Simulation summary

Task: estimate the r²SCAN result for AgSi [Immm].
Answer: frequency of the lowest Γ-point optical mode (negative values denote imaginary frequencies) 30.44 cm^-1

Task: estimate the PET-MAD-S 1.6 (machine-learned potential) result for Pd5Ti3 [P4/mmm] ((110) biaxial strain, ε = -0.8%).
Answer: E_strained − E_unstrained 1.965 meV/atom and average in-plane stress (tensile positive) -2.588 GPa